Crystal & Space group & Functional & Remark & Result \\
\hline
Ti₈Ni₂CuAg & I4/mmm & MACE-MPA-0 (machine-learned potential) & - & transverse speed of sound in a polycrystal 2.881 km/s; elastic Debye temperature 385.5 K \\
NiMoAlB2 & C2/m & PBEsol & doubtful: the cell and its end members may not have kept one structure & energy of mixing from Ni2AlB2 and Mo2AlB2 in the Cmmm structure 149.8 meV/atom \\